r²SCAN+rVV10 gives the reaction Mo(cht)(CO)3 → Mo(cht)(CO)2* + CO* (Mo(cht)(CO)3 = tricarbonyl(cycloheptatriene)molybdenum) on clean ruthenium (0001) surface (A = 1.01 nm² per cell) (remark: this method missed its lab check on barriers; a higher saddle may lie on the way; a lower path may exist) a transition-state energy (relative to the separated reactants) of -4.57 eV. r²SCAN+rVV10 predicts that the reaction O-H* + MoCl5 → O-MoCl4* + HCl at a full inhibitor layer of phenylphosphonic acid (bound by PhPO3H2 + OH* → PC6H6O3* + H2O; 3.4 per nm²), less one molecule per cell, on amorphous SiO2 with 4.1 OH/nm² (A = 1.45 nm² per cell) (remark: not checked against measurements; from a constrained structure, not a true saddle; one patch of a glass that a learned potential made; the slab has a lower form) has a transition-state energy (relative to the separated reactants) of 0.43 eV, an activation barrier (from the adsorbed state) of 2.23 eV and a shift of the transition-state energy by the inhibitor (inhibited less uninhibited surface, each at its best site) of 0.84 eV. optB88-vdW//r²SCAN+rVV10 gives the reaction [C4H10O3P]H* + HfCp(NMe2)3 → [C4H10O3P]Hf(C5H5)(NMe2)2* + HNMe2 (HfCp(NMe2)3 = (cyclopentadienyl)tris(dimethylamido)hafnium) at a full inhibitor layer of butylphosphonic acid (bound by BuPO3H2 + OH* → PC4H10O3* + H2O; 3.3 per nm²) on amorphous HfO2 with 6.7 OH/nm² (A = 1.19 nm² per cell) (remark: not checked against measurements; one patch of a glass that a learned potential made; the top may be a constrained point on the way into the layer) a transition-state energy (relative to the separated reactants) of -0.89 eV. r²SCAN on r²SCAN+rVV10 geometries gives the reaction Si-C + NH3 → Si-NH2 + H-C of one molecule with one Si-C bond in hydrogenated amorphous silicon carbonitride (SiCN:H) with 21% H (modelled as Si46N32C26H28) (at one 1.91 Å bond picked for a low product, with the attacked Si bonded to 2 N and 2 C, and the leaving C to 1 H and 3 Si at angles of 84°, 114° and 122° to the bond) (remark: barely checked against measurements; the glass is a bond-switching model; this glass's gap and easiest reactions may be those of defects; probably about 0.2 eV too low, to judge by coupled cluster on molecules) a transition-state energy (relative to the free gas and the empty glass) of 1.58 eV and an activation barrier (from the molecule's lowest state beside the bond) of 0.75 eV. HSE06-D3(BJ)//r²SCAN+rVV10 predicts that the reaction [C2H3O2]* + MoOF4 → F* + [C2H3O2]MoOF3 at a full inhibitor layer of acetic acid (bound by AcOH + NH2* → C2H3O2* + NH3; 4.3 per nm²), less one molecule per cell, on amorphous Si3N4, surface groups: 4.3 NH2/nm² + 4.3 NH/nm² (A = 1.16 nm² per cell) (remark: not checked against measurements; from a constrained structure, not a true saddle; its edge-sharing tetrahedra may be unusually reactive; one patch of a glass that a learned potential made; the slab has a lower form) has a transition-state energy (relative to the separated reactants) of 0.76 eV and an activation barrier (from the adsorbed state) of 1.95 eV. HSE06-D3(BJ)//r²SCAN+rVV10 gives the reaction [C6H5N]H* + Mo(NMe2)4 → [C6H5N]Mo(NMe2)3* + HNMe2 (Mo(NMe2)4 = tetrakis(dimethylamido)molybdenum) at a full inhibitor layer of aniline (bound by aniline + OH* → C6H6N* + H2O; 4.5 per nm²), less one molecule per cell, on amorphous Al2O3 with 7.2 OH/nm² (A = 1.11 nm² per cell) (remark: not checked against measurements; an unconfirmed saddle; its electronic state is in doubt; one patch of a glass that a learned potential made; the slab has a lower form) a transition-state energy (relative to the separated reactants) of 1.82 eV and an activation barrier (from the adsorbed state) of 2.61 eV. PBE0-D3(BJ) on r²SCAN+rVV10 geometries gives the reaction Zr-O + H2 → Zr-H + H-O of one molecule with one Zr-O bond in amorphous ZrO2 network (lowest value found among bonds of this type) (remark: barely checked against measurements; a learned potential made the glass; probably about 0.2 eV too low, to judge by coupled cluster on molecules; the search is unsure in glasses with a metal; the attacked bond doesn't fully break; a higher saddle may lie on the way) a transition-state energy (relative to the free gas and the empty glass) of 0.85 eV. RPBE//r²SCAN+rVV10 predicts that the reaction RuO3(OH)* + H2 → RuHO3* + H2O on TiN(111), with a full layer of O in the places of the next N, and H on one O in three, carrying the product of O-H* + RuO4 → O* and (RuO4·H)* (0.93 nm² cell) (remark: not checked against measurements; a higher saddle may lie on the way; the reference surface relaxed to a lower form) has a transition-state energy (relative to the separated reactants) of 0.66 eV. r²SCAN on r²SCAN+rVV10 geometries gives the reaction Si-H + HBr → Si-Br + H2 of one molecule with one Si-H bond in SiN:H (amorphous, H content 20 at.%, model Si44N62H26) (lowest value found among bonds of this type) (remark: barely checked against measurements; the glass is a bond-switching model; probably about 0.2 eV too low, to judge by coupled cluster on molecules; the molecule may have easier ways to react) a transition-state energy (relative to the free gas and the empty glass) of 1.13 eV. rev-vdW-DF2 on r²SCAN+rVV10 geometries gives the reaction Si-O + H2 → Si-H + H-O of one molecule with one Si-O bond in low-k organosilicate glass (SiCOH) with a 2:3 CH3:Si ratio (Si27C18O45H54 supercell) (representative scissile bond of 1.61 Å, attacked Si center 4-fold coordinated by O, departing O 2-fold by Si with a bond angle of 145°) (remark: barely checked against measurements; the glass is a bond-switching model; probably about 0.2 eV too low, to judge by coupled cluster on molecules) a transition-state energy (relative to the free gas and the empty glass) of 2.59 eV and an activation barrier (from the molecule's lowest state beside the bond) of 2.71 eV. r²SCAN+rVV10 predicts that the reaction RuCp2 → C10H9Ru* + H* (by C-H scission; RuCp2 = bis(cyclopentadienyl)ruthenium) at a full inhibitor layer of butanethiol (bound by BuSH → C4H9S* + ½ H2; 6.1 per nm²) on clean copper (111) surface (A = 1.48 nm² per cell) (remark: not checked against measurements; a surface atom is drawn up, over an unknown barrier; from a constrained structure, not a true saddle) has a transition-state energy (relative to the separated reactants) of 4.47 eV, an activation barrier (from the adsorbed state) of 4.85 eV and a shift of the transition-state energy by the inhibitor (inhibited less uninhibited surface, each at its best site) of 4.25 eV. r²SCAN+rVV10 gives the reaction MoOCl4 → MoOCl3* + Cl* at a full inhibitor layer of acetic acid (bound by AcOH → C2H3O2* + ½ H2; 7.4 per nm²), less one molecule per cell, on clean tungsten (110) surface (A = 1.48 nm² per cell) (remark: not checked against measurements; the inhibitors move aside, over an unknown barrier; the top may be a constrained point on the way into the layer) a transition-state energy (relative to the separated reactants) of -1.05 eV. rev-vdW-DF2//r²SCAN+rVV10 predicts that the reaction MoO2Br2 → MoO2Br* + Br* at a full inhibitor layer of bis(dimethylamino)dimethylsilane (bound by SiMe2(NMe2)2 → SiC6H17N2* + ½ H2; 2.0 per nm²) on clean molybdenum (110) surface (A = 1.54 nm² per cell) (remark: not checked against measurements; from a constrained structure, not a true saddle; the inhibitors move aside, over an unknown barrier; the top may be a constrained point on the way into the layer) has a transition-state energy (relative to the separated reactants) of -0.90 eV. RPBE//r²SCAN+rVV10 gives the etch step (*Ge)(*Si)SiCl2 + Cl(g) → (*Si)SiCl3 + *Ge• (Cl• breaking the Si-Ge back bond, from the Si side; once the site has reacted with 1 Cl2; Ge in place of one of the site's Si neighbours) on silicon (100)-(2×1) with a single chlorine on each dimer atom (surface area of 1.18 nm² per cell) (remark: r2SCAN+rVV10 missed its lab check on barriers; includes the strain of a crowded layer; semilocal DFT tends to lower or remove radicals' barriers; without the halogen atom's spin-orbit coupling) a transition-state energy (relative to the separated reactants) of 0.08 eV. PBE0-D3(BJ) on r²SCAN+rVV10 geometries predicts that the reaction Si-O + H2O → Si-OH + H-O of one molecule with one Si-O bond in F-doped silicon oxide (SiOF) with 7 at.% F (amorphous Si36F8O68 model) (one Si–O–Si linkage of 135° picked for low TS energy, reacting bond 1.62 Å, with 1 F and 3 O on the attacked Si and 2 Si on the leaving O) (remark: barely checked against measurements; the glass is a bond-switching model; probably about 0.2 eV too low, to judge by coupled cluster on molecules) has a transition-state energy (relative to the free gas and the empty glass) of 0.75 eV and an activation barrier (from the molecule's lowest state beside the bond) of 1.08 eV. HSE06-D3(BJ)//r²SCAN+rVV10 predicts that the ligand transfer O* + NbF5 → O-NbF4* + F*, which hands F to a top Ga atom (originally bonded to 3 O) on unmodified β-Ga2O3(010) surface (surface area of 1.37 nm² per cell) (remark: not checked against measurements; a higher saddle may lie on the way; the saddle may be that of another motion; the surface is metastable, as it has a lower form) has a transition-state energy (relative to the separated reactants) of -3.31 eV and a reverse barrier of 1.11 eV.